Formula	System	Functional	Remark	Share of the conduction band edge on Sn [%]	Spin splitting of the conduction band edge (minority minus majority) [eV]
InAlP2 (P-4m2) with a substitutional Sn concentration of 6.8×10²⁰/cm³ (6.25% of Al lattice sites)	long-range-ordered alloy, regularly spaced neutral dopants, constrained to the pristine r2SCAN cell, no SO coupling	TASK on r²SCAN geometries	not checked against measurements	3.3	0.023